Computed values

compound, symmetry, case, theory, remark, result
unimolecular decomposition of the free SiH2Br cation to Br + SiH2⁺, -, -, ωB97M-V//ωB97X-D3(BJ), not checked against measurements, dissociation energy at 0 K 4.21 eV
AlN, P63mc, "Be substituting for Al at an IDB*-type inversion domain boundary on (10-10), defect charge of -1", HSE06 on r2SCAN geometries, not checked against measurements, "segregation energy (on the site nearest the fault plane, negative if bound) -0.156 eV"
C, Fd-3m, "Ti on C's site, neutral", HSE06 (partly with r2SCAN force constants) + T-matrix, "not checked against measurements; from a small supercell, whose images affect the defect strongly", resonant phonon-scattering frequency 7.5 THz
gas-phase reaction Mo(NtBu)2(StBu)2 + SiH4 → Mo(NtBu)2H(StBu) + SiH3(StBu), -, -, transition-state theory on ωB97M-V//PBE0-D3(BJ), not checked against measurements, log10 of the rate per molecule in s⁻¹ under 100 Pa of the co-reactant (200 °C) -8.2; log10 of the rate per molecule in s⁻¹ under 100 Pa of the co-reactant (300 °C) -6.3; log10 of the rate per molecule in s⁻¹ under 100 Pa of the co-reactant (400 °C) -5.0
Pt(MeCp)Me3 adsorbed on β-Si3N4(0001) with 6.0 OH and 6.0 NH per nm², -, "adsorbed as the whole molecule, 0.67 per square nanometre", r2SCAN+rVV10, "the surface is metastable, as it has a lower form", net Bader charge on the adsorbate 0.05 e; vacuum level shift on adsorption -0.67 eV
a-InGaZnO4 cooled at a rate of 3 × 10¹² K/s, -, "O atom (bonded to 2 Ga and 1 Zn; 2.76 Å from the defect) at an O vacancy (charge 0; the missing O was bonded to 1 Ga and 3 Zn; nearest metals Ga at 1.6 Å, Zn at 1.8 Å, Zn at 1.8 Å, Zn at 3.1 Å and Ga at 3.4 Å)", HSE06 on r2SCAN geometries, such values missed their lab check; a learned potential made the glass, quadrupole coupling C_Q of ¹⁷O 5.17 MHz
L12 Al3Sc, -, point defect Fe_Al, RPBE, not checked against measurements, relaxation volume -3.9 Å³; local moment on the solute 2.1 μB; change in the total moment from the defect 1.9 μB; slope of the formation energy with tensile biaxial strain in the (001) plane (minimum over orientations) 28 meV/%; slope of the formation energy with tensile biaxial strain in the (001) plane (maximum over orientations) 41 meV/%; slope of the formation energy with tensile strain under uniaxial stress along [100] (minimum over orientations) 6 meV/%
rutile phase of TiO2, -, "(101) film clamped to the lattice of SnO2, space group Pc", r2SCAN+rVV10, not checked against measurements, share of O in the valence band edge 0.96; share of Ti in the conduction band edge 0.96
gas-phase dissociative electron attachment e⁻ + tBuOH → OtBu + H⁻, -, parent molecule: tert-butanol, r2SCAN-D4//ωB97X-D3(BJ), not checked against measurements, thermochemical threshold energy at 0 K 3.57 eV
"dried a-SiO2 with strained, exposed Si atoms and 1.4 free OH groups per nm²", -, "Cl atom (in Cl5Ta; bonded to Ta; Cl-Ta 2.32 Å; one of 3 alike) of reacted TaCl5 (inserted into a surface Si-O bond), surface concentration Γ = 0.69 nm⁻²", r2SCAN on r2SCAN+rVV10 geometries, "one small patch, and a learned potential made the glass; the surface is metastable, as it has a lower form; other products may be lower", "Bader charge of Cl (ground state) -0.52 e; Bader charge of Cl (with the core hole, counting its charge) 0.10 e; adsorbate's gain of Bader electrons with the core hole (which overstates the charge transfer) 0.13; range of the initial-state Cl 2p3/2 shifts over the like atoms (highest less lowest) 0.12 eV"
otherwise H-covered Si0.75Ge0.25(001)-2×1, -, "reaction SiH2Cl2(g) → SiH2Cl* + Cl* (dissociative adsorption) at the two atoms of one dimer (bare Si and bare Si), 2.41 nm² cell", transition-state theory on rev-vdW-DF2//r2SCAN+rVV10, r2SCAN+rVV10 missed its lab check on barriers; one random arrangement of the alloy, "log10 of the rate constant of crossing the barrier in s⁻¹ (from the adsorbed state, 800 °C) 11.3; log10 of the rate constant of crossing the barrier in s⁻¹ (from the adsorbed state, 1000 °C) 11.4"
"Si0.5Ge0.5(100)-(2×1), with one H on each dimer atom", -, "F atom (bonded to Si of the surface; one of 2 alike) of reacted F2 (split into 2 × F (on Si)), coverage 0.82 per nm²", HSE06 ΔSCF on r2SCAN+rVV10 geometries, one random arrangement of the alloy; other products may be lower, "core-level F 1s binding energy (from the vacuum level of the adsorbate-free surface, calibrated to one measured line) 690.61 eV"
ZrSiO4, I41/amd, point defect Ir_Zr, HSE, -, emission width at 300 K (electron capture at charge 0) 0.67 eV
substitutional Ru on the Rh site at the Σ3 (111)[1-10] symmetric tilt grain boundary of CsCl-type RhAl, -, "one solute per 0.61 nm² of GB, occupying the most loosely packed Rh site", r²SCAN, not checked against measurements, segregation energy from a substitutional site in bulk RhAl (negative if bound) 0.28 eV
"β-Ga2O3:W (C2/m, [W] = 6.3×10²⁰ cm⁻³, on 1.67% of Ga sites)", -, "neutral dopant in a periodic supercell, site coordinated by 6 O, undoped r2SCAN lattice parameters, Cs site symmetry, without SOC", r²SCAN, "not checked against measurements; dopant states pin the Fermi level, so the carrier count is an estimate", "band velocity relative to the undoped band's (corrected for the array's band folding, conduction band, at the level that 0.5 electrons per dopant would reach) 0.95; spectral weight kept by the unfolded band (conduction band, at the level that 0.5 electrons per dopant would reach) 92 %; share of the band on W (conduction band, at the level that 0.5 electrons per dopant would reach) 4.9 %; share of the band on the replaced atom before doping (conduction band, at the level that 0.5 electrons per dopant would reach) 0.9 %"
electron-impact ion-pair formation from gas-phase GeCl3Br giving GeCl3⁺ and Br⁻, -, -, B2GP-PLYP-D3(BJ)//ωB97X-D3(BJ), not checked against measurements, thermochemical threshold energy at 0 K 8.42 eV
HfF4(100), -, "reaction Hf(hfac)* + 3 F* → Hf vacancy + HfF3(hfac)(g) at a top Hf atom (originally bonded to 6 F), 1.52 nm² supercell", r2SCAN+rVV10, not checked against measurements, desorption energy of the etch product 4.33 eV
gas-phase addition of NH3 to MoO2Br2 to form MoO(NH2)(OH)Br2, -, -, ωB97M-V//ωB97X-D3(BJ), not checked against measurements, "activation enthalpy at 298 K (from separated reactants, singlet path) 98.8 kJ/mol"
"Ga-doped Ge (Fd-3m, 8.1×10²⁰ cm⁻³, 1.85 at.% substitutional Ga)", -, "periodically repeated neutral dopants, lattice constants fixed at the undoped r2SCAN values, no SOC, L-point conduction band edge", r²SCAN, not checked against measurements, shift of the valence band edge on doping (aligned at the host's cores) 0.105 eV; spectral weight kept by the valence band edge 97 %; share of the valence band edge on Ga 3.1 %; shift of the conduction band edge on doping (aligned at the host's cores) 0.067 eV; spectral weight kept by the conduction band edge 98 %; share of the conduction band edge on Ga 0.9 %
"Sc- and F-doped o-HfO2 (Pca2₁), Sc on 12.5% of cation sites and F on 6.25% of anion sites", -, "mechanically free, single Hf28Sc4O60F4 SQS, monodomain, long axis as 1, polarization as 3, sign of P taken from the fluorite reference", LDA, not checked against measurements, "piezoelectric constant d33 -2.0 pm/V; piezoelectric constant d31 -1.5 pm/V; piezoelectric constant d32 -2.0 pm/V; piezoelectric constant d15 -2.0 pm/V; piezoelectric constant d24 6.4 pm/V; piezoelectric constant d33,f of a clamped film (along c) -3.15 pm/V"
oxidative addition Pt(CH3)2(g) + NH3(g) → PtH(CH3)2(NH2)(g), -, -, transition-state theory with Eckart tunneling on CCSD(T)//ωB97X-D3(BJ), "the same calculation in ωB97M-V missed its lab check on rates; may be far slower at low pressure; its basis overbinds saddles with such heavy atoms, so the barrier is probably too low", "log10 of the rate constant in cm³ molecule⁻¹ s⁻¹ (100 °C, high-pressure limit) -21.5; log10 of the rate constant in cm³ molecule⁻¹ s⁻¹ (200 °C, high-pressure limit) -19.8; log10 of the rate constant in cm³ molecule⁻¹ s⁻¹ (300 °C, high-pressure limit) -18.6; log10 of the rate constant in cm³ molecule⁻¹ s⁻¹ (400 °C, high-pressure limit) -17.8"
wurtzite ZnO with Cd on 25% of the cation sites, -, "(0001) film at +1% biaxial strain, one quasi-random Zn36Cd12O48 cell", LDA, "not checked against measurements; the gap is narrow, which makes responses unsure", electromechanical coupling kt² 11.6 %
bare Cu(111), -, "reaction HfCl4 → HfCl3* + Cl* at a full inhibitor layer of butylphosphonic acid (bound by BuPO3H2 → PC4H10O3* + ½ H2; 5.4 per nm²), less one molecule per cell,, 1.48 nm² cell, gas at 10 Pa", transition-state theory on r2SCAN+rVV10, "not checked against measurements; from a constrained structure, not a true saddle; the inhibitors move aside, over an unknown barrier; the reference layer relaxed to a lower form; the top may be a constrained point on the way into the layer; with estimated vibrations", "log10 of the net rate per site in s⁻¹, ignoring competing reactions (150 °C) -5.7; log10 of the net rate per site in s⁻¹, ignoring competing reactions (250 °C) -4.7; log10 of the net rate per site in s⁻¹, ignoring competing reactions (350 °C) -4.0"
clean W(110) surface, -, "bis(cyclopentadienyl)dimethylhafnium adsorbed on a full inhibitor layer of acetylacetone (enol) (bound by Hacac → C5H7O2* + ½ H2; 2.7 per nm²), surface cell area 1.48 nm²", optB88-vdW//r2SCAN+rVV10, not checked against measurements, molecular adsorption energy (negative if bound) -0.80 eV
ZrC, Fm-3m, "H bound to the C vacancy, H coordination: 6 Zr, incl. E_f(V_C) vs. elemental C, H source: H2 gas", r2SCAN+rVV10 on rescaled r2SCAN geometries, not checked against measurements, solution energy (without zero-point energy) 0.05 eV; solution energy (with zero-point energy from r2SCAN) 0.06 eV
gaseous CoI(CO)2, -, name: dicarbonyliodocobalt, ωB97M-V//ωB97X-D3(BJ), a ground state's spin is unsure; spin-contaminated; lacks the spin-orbit correction, change in the cation's energy on relaxing from the neutral's geometry -0.14 eV
fourth transition state in the aqueous cleavage of the Si-N bond of Si(NHSiH3)(NH2)2-NH2 (a cluster model of silicon nitride) by HF with H3O⁺, -, "3 further explicit waters, etchant at 1 mol/L, its parts already together, associative path; at this point: Si-F forms", ωB97M-V/SMD//B3LYP-D4, -, Si-N Wiberg bond order (bond to the leaving group) 0.48; intrinsic atomic orbital charge on the central Si 1.77 e; intrinsic atomic orbital charge on the leaving N -0.77 e; Si-F Wiberg bond order (forming bond) 0.11
(0001) slab in vacuum with 2 cation layers cleaved from bulk wurtzite GaN (space group P6_3mc), -, "(2×2) cell, F⁻(ads) on the + face, H⁺(ads) on the − face, 3 of each per 35 Å²", HSE06 on r2SCAN+rVV10 geometries, not checked against measurements; sensitive to the arrangement of H; the k-mesh can miss a band edge, "electron affinity (from the bulk band edge, polarization's positive face) 4.69 eV; electron affinity (from the bulk band edge, polarization's negative face) 1.70 eV"
clean NiAl(110) surface, -, "reaction [C6H6N]* + HfCl4 → Cl* + [C6H6N]HfCl3 at a full inhibitor layer of aniline (bound by aniline → C6H6N* + ½ H2; 4.3 per nm²), surface cell area 0.92 nm²", optB88-vdW//r2SCAN+rVV10, not checked against measurements, reaction energy (from the separated reactants to the separated products) 0.79 eV
amorphous In-Zn oxide (In:Zn = 1:3), -, "Zn atom (bonded to 4 O; 3.63 Å from the defect) at interstitial H (charge -1; as H on metal; nearest metals Zn at 1.7 Å, In at 1.9 Å, Zn at 2.6 Å, Zn at 2.8 Å and Zn at 3.2 Å)", HSE06 on r2SCAN geometries, such values missed their lab check; a learned potential made the glass; usually not the lowest form at this charge, quadrupole coupling C_Q of ⁶⁷Zn -28.1 MHz
Ru, P63/mmc, "N–vacancy complex, N at a site neighboring 3 Ru", PBEsol on rescaled r2SCAN geometries, not checked against measurements, "binding energy of interstitial N to the vacancy (positive if they attract, without zero-point energy) 1.27 eV; binding energy of interstitial N to the vacancy (positive if they attract, with zero-point energy from r2SCAN) 1.28 eV"
"hydroxylated monoclinic ZrO2(-111), with 4.5 bridging OH per nm²", -, "reaction OH* + BuSH → SBu* + H2O (BuSH = butanethiol), 1.33 nm² cell, gas at 10 Pa", transition-state theory on r2SCAN+rVV10, this method missed its lab check on sticking probabilities; includes a rearrangement of the surface; no saddle was found, "log10 of the net rate per site in s⁻¹, ignoring competing reactions (150 °C) 3.8; log10 of the net rate per site in s⁻¹, ignoring competing reactions (250 °C) 3.6; log10 of the net rate per site in s⁻¹, ignoring competing reactions (350 °C) 3.4; log10 of the net rate per site in s⁻¹, ignoring competing reactions (450 °C) 3.3"